First-principles data

Cd at the W position in WAl<sub>12</sub> in Im-3 (1 in 4) was studied in DFT (PBEsol) (remark: doubtful), where its electronic density of states near the Fermi level (within about 0.4 eV) equals 0.300 states/eV per atom.
Within optB88-vdW, Nb<sub>4</sub>VC<sub>5</sub> in C2/m is found to have an electronic density of states near the Fermi level (within about 0.4 eV) of 0.427 states/eV per atom.